Simulation summary

| Crystal | Method | Remark | Spread (standard deviation) across sites of the lowest one-hop diffusion barrier of F, charge -1 [eV] |
|---|---|---|---|
| interstitial F in a-InGaZnO$_4$ at a reduced density of 5.53 g/cm³ | HISS | a learned potential made the glass; not checked against measurements; a lower hop is often missed; one hop doesn't show how mobile it is | 0.53 |